Simulation summary

Formula  Symmetry  Theory  HSE06 band-gap energy (SOC included) [eV]  HSE06 valence-band split-off energy [eV]  Spin splitting at the top of the valence band with the HSE06 hybrid functional [meV]  HSE06 k-linear spin-splitting coefficient at the VBM [eV Å]  Proportion of Rashba-type spin texture at the VB edge calculated with HSE06 [%]  Conduction-band-edge spin splitting calculated with HSE06 [meV]
tetragonal In₃CuSb₂Te₂  P4̄m2, no. 115  HSE06 with spin-orbit coupling  0.24  0.723  1  0.49  0.00  0.000